First-principles data

Q: What does ωB97X-D3(BJ) give for gaseous FeCl2(CO)3⁺ (sextet, cation of: tricarbonyldichloroiron) (remark: a ground state's spin is unsure)?
A: The distance between the central Fe atom and a coordinating Cl atom is 2.105 Å, the shortest Fe–C bond length (central atom to ligand) is 2.295 Å, the maximum Fe–C distance (central atom to ligand) is 2.333 Å, the smallest C–Fe–C bond angle is 84 deg, the θ_max(C–Fe–C) is 167 deg and the minimum C-Fe-Cl angle is 93 deg.

Q: What does ωB97X-D3(BJ) give for gaseous FeCl⁻ (quintet, anion of: iron monochloride)?
A: The internuclear separation R(Fe–Cl) is 2.275 Å.

Task: estimate the ωB97X-D3(BJ) result for gaseous FeCl2(CO)2 (name: dicarbonyldichloroiron).
Answer: distance between the central Fe atom and a coordinating Cl atom 2.182 Å, distance between the central Fe atom and a coordinating C atom 2.160 Å, angle subtended at Fe by two C atoms 100 deg, minimum C-Fe-Cl angle 101 deg, largest C–Fe–Cl bond angle 102 deg and angle subtended at Fe by two Cl atoms 143 deg

Task: estimate the ωB97X-D3(BJ) result for gaseous FeCl2(CO)3⁻ (doublet, anion of: tricarbonyldichloroiron).
Answer: distance between the central Fe atom and a coordinating Cl atom 2.336 Å, shortest Fe–C bond length (central atom to ligand) 1.774 Å, maximum Fe–C distance (central atom to ligand) 1.836 Å, smallest C–Fe–C bond angle 91 deg, θ_max(C–Fe–C) 177 deg and minimum C-Fe-Cl angle 89 deg